Computed values

[r²SCAN on HSE06 geometries] Si2N2O (disilicon dinitride oxide) (Cmc21), defect pair of a carbon-for-nitrogen substitution and a missing nitrogen atom (C_N–V_N), charge -1, spin 1/2, about C1 symmetry, nucleus: N with 3 Si at 1.70 to 1.75 Å, 1.75 Å from the atom with the most spin: quadrupole coupling eQVzz/h of ¹⁴N = -2.14 MHz, net spin on the atom (in its Voronoi cell) = 0.051 electrons
[PBEsol on HSE06 geometries] AlN (aluminum nitride), defect pair of a missing nitrogen atom and a hydrogen interstitial defect (V_N–H_i), charge +1, spin 1/2, about C1 symmetry, nucleus: N with 4 Al at 1.85 to 1.90 Å, 1.85 Å from the atom with the most spin, mean of 2 alike (remark: this charge is never the stable one; the sign means little, as η is near 1): quadrupole coupling eQVzz/h of ¹⁴N = 0.17 MHz
[r²SCAN on HSE06 geometries] beta-silicon nitride, defect pair of a boron-for-silicon substitution and a phosphorus-for-silicon substitution (B_Si–P_Si), charge -1, spin 1/2, about C1 symmetry, nucleus: N with 1 P at 1.72 Å and 2 Si at 1.74 to 1.75 Å, 1.72 Å from the atom with the most spin (remark: this charge is never the stable one): quadrupole coupling eQVzz/h of ¹⁴N = -3.18 MHz, net spin on the atom (in its Voronoi cell) = 0.073 electrons
[r²SCAN on HSE06 geometries] GaN (gallium(III) nitride), defect pair of a fluorine interstitial defect and a hydrogen interstitial defect (F_i–H_i), charge +1, spin 1/2, about C1 symmetry, nucleus: N with 1 H at 1.02 Å and 2 Ga at 1.89 to 1.90 Å, with the most spin (remark: a lower, rearranged state exists): quadrupole coupling eQVzz/h of ¹⁴N = 2.70 MHz, net spin on the atom (in its Voronoi cell) = 0.716 electrons